DFT results

In6Ag7 (R-3m) by r2SCAN+SOC (remark: doubtful) -> density of states within about 0.4 eV of the Fermi level 0.337 states/eV per atom
Hf3Pd4Bi2Sb2 (Fmm2) by r2SCAN -> calculated widest gap near the Fermi level 0.363 eV, calculated gap between filled and empty levels 0.363 eV
AgK2Fr3Sb2 (R-3m) by PBEsol -> elastic constant C33 36.99 GPa, elastic constant C44 5.89 GPa, Poisson's ratio (Hill average) 0.274, longitudinal speed of sound in a polycrystal 2.199 km/s, transverse speed of sound in a polycrystal 1.227 km/s, elastic Debye temperature 117.7 K
RuKO3 (R-3m), Ir_Ru center, 1 out of 8 by AM05 (remark: doubtful: it includes the strain energy of another functional's geometry) -> substitution energy 1.49 eV
GaP (P4_2/mnm) by r2SCAN -> bulk modulus 81 GPa [observed: GaP (zincblende, F-43m): bulk modulus = 88.7 GPa]
(100) Fr2AsOF5 surface (I4mm), thickness t = 9.5 Å by TASK -> ionization potential 5.86 eV
Ni7PtGe5Si3 (Pm), Fe_Ni center (site 2 of 7), 1 out of 14 by PET-OMat-S (machine-learned potential) -> substitution energy 0.34 eV
(10-11) AgPd2Y4 surface (R-3m), thickness t = 4.2 Å by HISS (remark: doubtful: it includes the strain energy of another functional's geometry) -> surface energy 1.00 J/m²
(010) M'-TaYbO4 surface, thickness t = 5.3 Å by r2SCAN (remark: 4f levels left out) -> electron affinity 2.84 eV
rock-salt RaO, La_Ra center, 1 out of 16 by mBJ (remark: doubtful: the moment doesn't fit the electron count, so bands are partly filled on this k-mesh) -> net spin moment of the cell 0.778 μB, largest spin moment on one atom 0.021 μB
Sc4FeTe (C2/c), (001) surface, 7.6 Å film by PBEsol -> density of states within about 0.2 eV of the Fermi level 1.068 states/eV per atom
Cu2HgSiS4 (Pmn21) by HSE06 -> calculated band gap 1.72 eV
Al6Ni3CoW6 (P-6) by SevenNet-0 (machine-learned potential) -> highest zone-centre vibration of the computed cell 345.1 cm⁻¹
BaCaZn2Sn2 (P-3m1), neutral Sn-on-Zn antisite, 24-atom cell by r2SCAN -> density of states within about 0.4 eV of the Fermi level 0.225 states/eV per atom
Cu3SrO4 (P4/mmm), v_Cu^× center (site 1 of 2), supercell of 32 atoms by PBEsol -> density of states within about 0.4 eV of the Fermi level 0.369 states/eV per atom, spin polarisation near the Fermi level 6.85 %, largest spin moment on one atom 0.217 μB
ordered Zr4PtIn0.5Ga2.5 (I4/mmm) by HSE06 -> calculated band gap 0.00 eV
HgSe (P4_2/mnm) by r2SCAN -> lattice constant a 7.552 Å, lattice constant c 4.370 Å
In2AuNi2 (P4/mbm), Hg_In center, 1 out of 12 by PBEsol -> substitution energy 0.65 eV
V3BaO8 (P2_1/m), Ru_V center (site 2 of 3), 1 out of 12 by r2SCAN (remark: doubtful) -> largest spin moment on one atom 1.067 μB
(110) BiZnCu surface (F-43m), thickness t = 6.6 Å by HSE06 (remark: doubtful) -> work function 4.39 eV
Hf2Fe2Ir4Co3NiGa4 (Fmm2) by PBEsol+DMFT -> largest lasting moment of a d shell in the paramagnet 2.459 μB, largest instantaneous moment of a d shell 2.695 μB
Co2AgSn4 (R-3m), (0001) surface, 9.0 Å film by HISS (remark: doubtful) -> density of states within about 0.2 eV of the Fermi level 0.413 states/eV per atom
Pt4CaSi2 (P4_2/mnm), Na_Ca center, 1 out of 4 by r2SCAN-L -> substitution energy 1.52 eV
Fe4ZrSi2 (P4_2/mnm) by LDA -> density of states within about 0.4 eV of the Fermi level 0.993 states/eV per atom, spin polarisation near the Fermi level -2.85 %, largest spin moment on one atom 0.757 μB
(100) AlB2P2As surface (I-4m2), thickness t = 6.9 Å by HSE06 (remark: doubtful: it includes the strain energy of another functional's geometry) -> surface energy 1.22 J/m²
ordered Ga0.4Al0.6As0.8Sb0.2 (Imm2), As_Al^× center (site 1 of 3), vs. pure elements, 30 atoms/cell by HSE06 (remark: doubtful: it includes the strain energy of another functional's geometry) -> formation energy 2.73 eV
TiTaNb2N4 (P4mm), (110) surface, 10.8 Å film by HSE06 -> density of states within about 0.2 eV of the Fermi level 0.273 states/eV per atom
W3Ti2, (0001) slab, ≈9-Å-thick layer, film plane {111} in the underlying cubic frame, outermost Ti exchanged for Al by v2-sregTM -> density of states within about 0.2 eV of the Fermi level 1.045 states/eV per atom
(110) Rh3Ru surface (P4/mmm), thickness t = 7.5 Å by r2SCAN -> work function 5.05 eV
ordered WSe0.5Te1.5 (Pmc2_1), freestanding sheet, 1-layer by HSE06 (remark: doubtful) -> ionization potential 4.93 eV
OsPuB2 (Pnma) by PBEsol -> lattice constant a 5.655 Å, lattice constant b 5.320 Å, lattice constant c 6.393 Å
Cu2SrGeS4 (P3_221), H_i^× center, vs. pure elements, 24 atoms/cell by PBEsol (remark: doubtful) -> formation energy 0.98 eV